formula & space group & case & method & remark & density-of-states mass of the electrons in HSE06 [mₑ] \\
\hline
monoclinic Sb2AsS2 & C2/m, no. 12 & carriers: electrons & HSE06 with spin-orbit coupling where it matters, at 300 K & - & 0.44 \\
tetragonal In2GeTe & I-42d, no. 122 & carriers: electrons & HSE06 with spin-orbit coupling where it matters, at 300 K & - & 0.03 \\
tetragonal AgAlGeSe4 & I-4, no. 82 & carriers: electrons & HSE06 with spin-orbit coupling where it matters, at 300 K & - & 0.64 \\
tetragonal Ag2InGaTe4 & I-4, no. 82 & - & HSE06 with spin-orbit coupling where it matters, at 300 K & - & 0.09 \\
monoclinic AgHg2GaSe4 & Cm, no. 8 & - & HSE06 with spin-orbit coupling where it matters, at 300 K & - & 0.10 \\
CuZn2GaS4 & I-42m & - & HSE06 with spin-orbit coupling where it matters, at 300 K & - & 0.20 \\
Mg2SnGeP4 & I-4 & - & HSE06 with spin-orbit coupling where it matters, at 300 K & - & 0.62 \\
MgIn2S4 & Fd-3m & - & HSE06 with spin-orbit coupling where it matters, at 300 K & - & 0.69 \\
monoclinic AgFeCl5 & C2/c, no. 15 & - & HSE06 with spin-orbit coupling where it matters, at 300 K & without spin-orbit coupling & 2.39 \\